1. wurtzite ZnO [P63mc], Tc on Zn's site, charge +2, spin 1/2, about Cs symmetry, nucleus: Zn with 4 O at 1.91 to 2.19 Å, 3.02 Å from the atom with the most spin: DD-PBE0 on HSE06 geometries (remark: the ground state is unsure) eQV_zz/h (⁶⁷Zn) 40.4 MHz, spin density integrated over the atom's Voronoi cell 0.008 electrons
2. α-Al2O3 [R-3c], Mg on Al's site next to Zn on Al's site, charge 0, spin 1, about C1 symmetry, nucleus: Zn with 6 O at 1.92 to 2.24 Å, part of the defect, 2.24 Å from the atom with the most spin: r²SCAN on HSE06 geometries (remark: the sign means little, as η is near 1) eQV_zz/h (⁶⁷Zn) -12.1 MHz
3. gallium(III) nitride, zinc–zinc defect pair (Zn_Ga–Zn_Ga), charge 0, spin 1, about Cs symmetry, nucleus: Zn with 4 N at 1.99 to 2.06 Å, part of the defect, 2.06 Å from the atom with the most spin, mean of 2 alike: HSE (remark: probably depends on the cell's size) eQV_zz/h (⁶⁷Zn) 22.7 MHz, EFG asymmetry (Vxx − Vyy)/Vzz 0.58, spin density integrated over the atom's Voronoi cell 0.043 electrons, local s-channel spin population (PAW-sphere projection) -0.013 electrons, PAW-sphere p spin population of the atom 0.015 electrons, d-orbital spin population in the atom's PAW sphere 0.048 electrons